DFT results

1. Cu3 P1 S3 Se1 [Pmn21]: DD-r²SCANH with spin-orbit coupling excess of the least direct gap over the band gap by DD-r2SCANH 0.08 eV
2. ZrS3 (zirconium trisulfide) [P21/m]: DD-r²SCANH with spin-orbit coupling excess of the least direct gap over the band gap by DD-r2SCANH 0.09 eV
3. Ca1 Lu2 S5 Se1 Zr1 [P1]: DD-r²SCANH with spin-orbit coupling excess of the least direct gap over the band gap by DD-r2SCANH 0.63 eV
4. scheelite-type LuVO4 [I41/a]: DD-r²SCANH with spin-orbit coupling excess of the least direct gap over the band gap by DD-r2SCANH 0.00 eV
5. B4 H2 N4 O7 Si4 [C2]: DD-r²SCANH excess of the least direct gap over the band gap by DD-r2SCANH 0.55 eV
6. perovskite calcium hafnate: DD-r²SCANH with spin-orbit coupling excess of the least direct gap over the band gap by DD-r2SCANH 0.00 eV
7. MgNb2O6 (magnesium niobate) [P-3]: DD-r²SCANH with spin-orbit coupling excess of the least direct gap over the band gap by DD-r2SCANH 0.18 eV
8. InAsO4 (indium arsenate) [Pbcn]: DD-r²SCANH with spin-orbit coupling excess of the least direct gap over the band gap by DD-r2SCANH 0.02 eV
9. Cd2InGaGe2N6 [Pna21]: DD-r²SCANH with spin-orbit coupling excess of the least direct gap over the band gap by DD-r2SCANH 0.00 eV
10. Pb2 Ra1 Se2 Te1 [P-3m1]: DD-r²SCANH with spin-orbit coupling excess of the least direct gap over the band gap by DD-r2SCANH 0.00 eV
11. icosahedral boron arsenide (B6As): DD-r²SCANH with spin-orbit coupling excess of the least direct gap over the band gap by DD-r2SCANH 0.18 eV
12. Si7C7H9 [C2/m]: DD-r²SCANH excess of the least direct gap over the band gap by DD-r2SCANH 0.00 eV
13. DyZnAsO [R-3m]: DD-r²SCANH (remark: 4f levels left out) excess of the least direct gap over the band gap by DD-r2SCANH 0.08 eV
14. I9 In4 K3 Na2 [I4/mmm]: DD-r²SCANH with spin-orbit coupling excess of the least direct gap over the band gap by DD-r2SCANH 0.00 eV
15. CrTi4O11 [P21/m]: DD-r²SCANH excess of the least direct gap over the band gap by DD-r2SCANH 0.45 eV
16. Mg4 N4 O1 Sr3 [P2/m]: DD-r²SCANH with spin-orbit coupling excess of the least direct gap over the band gap by DD-r2SCANH 0.13 eV
17. BaCu2SnS4 (CBTS) [P3121]: DD-r²SCANH with spin-orbit coupling excess of the least direct gap over the band gap by DD-r2SCANH 0.01 eV
18. CuTe2I [P21/c]: DD-r²SCANH with spin-orbit coupling excess of the least direct gap over the band gap by DD-r2SCANH 0.07 eV
19. Ba1 Ca1 I1 N1 [R3m]: DD-r²SCANH with spin-orbit coupling excess of the least direct gap over the band gap by DD-r2SCANH 0.17 eV
20. Ca4 H8 N2 [Cm]: DD-r²SCANH excess of the least direct gap over the band gap by DD-r2SCANH 1.35 eV
21. Fe2 Hf1 Ru2 Si2 Zr1 [P-4m2]: DD-r²SCANH with spin-orbit coupling excess of the least direct gap over the band gap by DD-r2SCANH 0.00 eV
22. YCuTh2O5Se [P4/nmm]: DD-r²SCANH with spin-orbit coupling excess of the least direct gap over the band gap by DD-r2SCANH 0.00 eV
23. Cd3 P2 Se2 Th1 [R3m]: DD-r²SCANH with spin-orbit coupling excess of the least direct gap over the band gap by DD-r2SCANH 0.00 eV
24. Al13 As1 P10 S3 [P3]: DD-r²SCANH with spin-orbit coupling excess of the least direct gap over the band gap by DD-r2SCANH 0.06 eV